Simulation summary

1. CrMoSi₄C₆ in P3m1: OFR2 density of states within about 0.4 eV of the Fermi level 0.239 states/eV per atom, spin polarisation near the Fermi level 11.35 %, largest spin moment on one atom 2.063 μB
2. VAgGa2 in P4/mmm: HISS+SOC (remark: doubtful) mean Fermi velocity 4.352 10⁵ m/s
3. CuRh4Ti5 in P4/mmm: PET-OMat-S (machine-learned potential) (remark: without LO-TO splitting) top optical phonon 261 cm⁻¹
4. CaCdHf₂O₆ in Imm2: GGA-PBEsol (remark: without LO-TO splitting) top optical phonon 788 cm⁻¹
5. Al₄NPSb₂ in Pm: MACE-MPA-0 (machine-learned potential) energy of formation -0.36 eV per atom
6. rhombohedral BaBiO3 in R-3: r²SCAN (remark: doubtful: two programs disagree under PBEsol) shortest distance from Ba to its first shell of neighbours 2.728 Å, longest distance from Ba to its first shell of neighbours 2.728 Å
7. In₆AlSb₇ in R3m: B3LYP+SOC calculated band gap 0.26 eV
8. Ba₂N₂Br in C2/c, -2.4% [100] uniaxial strain: GGA-PBEsol lowest optical phonon at the zone centre (negative if imaginary) 64.43 cm⁻¹
9. MgRhCuIn in Pmmm: MACE-MPA-0 (machine-learned potential) lowest optical phonon at the zone centre (negative if imaginary) 60.25 cm⁻¹
10. Hg3ZnS4 in I-42m: LDA lowest optical phonon at the zone centre (negative if imaginary) 29.50 cm⁻¹
11. Ag₂HgSiS₃Te in Cm: r²SCAN hole mass (harmonic mean over directions) 0.744 m_e
12. TiRe3S5Te3 in P3m1: HSE06+D3(BJ) energy of formation -0.42 eV per atom